Co in P63/mmc, cleavage through a sheet of Ru on Co sites in the (0001) plane, 4.78 Ru per nm² or 1 per 4 primitive cells of the plane, neutral cell, cut between atomic planes 1.98 Å apart by r²SCAN+rVV10 on rescaled PBEsol geometries (remark: the same calculation in PBEsol missed its lab check) => change in relaxed work of separation per Ru atom (bulk-to-surface segregation energy, negative if embrittling) -0.06 eV, relative change in relaxed work of separation with respect to the pure crystal -0.9 %